Computed values

## layered hexagonal Al₀.₆₇Sc₀.₃₃N (layers constrained to be planar) co-doped with 4.17% Hf on the cation sublattice and 4.17% C on the anion sublattice, fully relaxed, single Al₃₀Sc₁₆Hf₂C₂N₄₆ SQS
LDA results
remark: not checked against measurements
a-axis lattice constant: 3.426 Å
c-axis length: 4.276 Å

## perovskite-type BaZrO₃ in which tin replaces 2 of the zirconium atoms in 8 formula units, one quasi-random cell, stress-free, space group Cmcm, pseudocubic axes a ≤ b ≤ c
LDA results
remark: not checked against measurements
a-axis lattice constant: 4.129 Å
b: 4.129 Å
cell length c: 4.134 Å
V/Z: 70.50 Å³
mean angle subtended at a shared anion by adjacent octahedral cations: 172.2 degrees
largest cell-angle deviation Δθ_max from 90°: 0.1 degrees

## polar orthorhombic (Pca21) ZrO2 with Al on 6.25% of the cation sites and compensating vacancies on 1.56% of the O sites, with the dopants filling adjacent cation planes in turn, normal to the polar phase's c axis, stress-free, Zr30Al2O63 cell
PBEsol results
remark: not checked against measurements
a-axis lattice constant: 5.243 Å
lattice parameter b: 5.039 Å
c-axis length: 5.060 Å

## layered hexagonal (held flat) Al0.75Sc0.25N with Mg on 8.33% of the cation sites and Zr on 8.33% of the cation sites, stress-free, one quasi-random Al28Sc12Zr4Mg4N48 cell
PBEsol results
remark: not checked against measurements
a-axis lattice constant: 3.462 Å
c-axis length: 4.321 Å

## zinc and titanium co-doped Al₀.₆₇Sc₀.₃₃N, rocksalt phase, at 2.08% and 2.08% of the cation sites, respectively, fully relaxed, single Al₃₀Sc₁₆TiZnN₄₈ SQS
LDA results
remark: not checked against measurements
a-axis lattice constant: 4.185 Å

## K/Ta co-doped perovskite BaTiO₃ (2 K_Ba + 2 Ta_Ti per 8 f.u.), solid solution modeled by a single SQS, zero applied stress, Cm space group, a ≤ b ≤ c in pseudocubic notation
PBEsol results
remark: not checked against measurements
a-axis lattice constant: 3.987 Å
b: 3.987 Å
cell length c: 4.020 Å
V/Z: 63.92 Å³
mean angle subtended at a shared anion by adjacent octahedral cations: 173.3 degrees
largest cell-angle deviation Δθ_max from 90°: 0.1 degrees

## h-BN-like Al₀.₇₅Sc₀.₂₅N with 6.25% Hf and 2.08% compensating vacancies on the cation sublattice, constrained to be planar, on a wurtzite-phase (0001) template at -2% epitaxial strain, single quasirandom Al₃₂Sc₁₂Hf₃N₄₈ supercell
r2SCAN+rVV10 results
remark: not checked against measurements
a-axis lattice constant: 3.208 Å
c-axis length: 4.611 Å

## vacancy-compensated Hf-doped zinc-blende Zn₀.₆₇Mg₀.₃₃O (Hf on 4.17% and vacancies on 4.17% of cation sites), fully relaxed, single Zn₂₈Mg₁₆Hf₂O₄₈ SQS
r2SCAN results
remark: not checked against measurements
a-axis lattice constant: 4.553 Å